Within PBEsol, Sr₂PdO₄ (Pbam) is found to have an electron effective mass m* of 1.56 m0.
SnSi₃O₈ (P-4m2) was studied in MVS, where its electron effective mass m* equals 0.78 m0.
Sr₂CaBN₃ (P4/mmm) was studied in PBEsol, where its electron effective mass m* equals 0.29 m0.
Within PBEsol, CuAgCd4Ga2Se8 (Pm) (remark: doubtful: the gap is so narrow that the bands may be inverted) is found to have an electron effective mass m* of 0.04 m0.
Ca₃HfSn₂N₆ (C2/m) was studied in MS0, where its electron effective mass m* equals 0.24 m0.
CdInAsS (R3m) was studied in EV93, where its electron effective mass m* equals 0.08 m0.
SrCa₅Se₆ (P-62m) was studied in PBEsol, where its electron effective mass m* equals 0.49 m0.
Within BEEF-vdW, ScPoBr (Pmmn) is found to have an electron effective mass m* of 1.62 m0.
Within BEEF-vdW, a sheet of CrGe2F6 (P-1) (1 layer) (remark: doubtful) is found to have an electron effective mass m* of 4.62 m0.
Within MGGAC, InAl₄N₅ (I-4) is found to have an electron effective mass m* of 0.30 m0.
Rb₈Na₄BiAs₃ (Imm2) was studied in r2SCAN, where its electron effective mass m* equals 0.12 m0.
Within r²SCAN+D3(BJ), beta-rubidium silanide is found to have an electron effective mass m* of 0.72 m0.
Ca4H2F2Br3Cl (Fmm2) was studied in HSE06+D3(BJ), where its electron effective mass m* equals 0.53 m0.
Ca₂PdPtO₆ (P312) was studied in LDA (remark: doubtful), where its electron effective mass m* equals 1.61 m0.
Within r2SCAN, Sr4Ti2MoRuO12 (I4/mmm) is found to have an electron effective mass m* of 0.78 m0.
Within AK13, Li₄SO₃H₄ (Pm) (remark: doubtful) is found to have an electron effective mass m* of 0.78 m0.